{"formula": "P-6m2 NbN(10-11) on Fddd RuGa2(111)", "xc": "r2SCAN+rVV10 with HSE06 band edges", "remark": "this method failed a lab check: a barrier's change between two metals on one substrate", "n-type Schottky barrier [eV]": 0.548, "p-type Schottky barrier [eV]": 0.0409}
{"formula": "B1 Lu1 N2", "sg": "R3̄c, No. 167", "xc": "DFT (r2SCAN)", "cell volume per atom [Å³ per atom]": 10.5}